Computed values

B at the Σ19 (116)[1-10] symmetric tilt grain boundary in bcc W (interstitial, 3.23 solute atoms per nm²) was studied in r2SCAN + Landauer transport (remark: this method missed its lab check on pure metals' clean boundaries; the functionals differ widely on the added resistance; may not be converged), where its specific resistance added to the clean boundary's equals -0.070 fΩ m², its specific resistance equals 1.23 fΩ m², its mean electron reflection probability equals 51.9 % and its Landauer conductance per area equals 0.4222 ×10¹⁵ S/m².